* zinc-blende CdTe (space group F-43m), vacancy of Cd next to a vacancy of Te, charge 0, atom: Te with 3 Cd at 2.77 to 2.79 Å, 2.5 Å from the defect: HSE06 ΔSCF on r²SCAN geometries (remark: such values missed their lab check, which had only other elements) ΔBE(Te 3d) vs. defect-free bulk -0.54 eV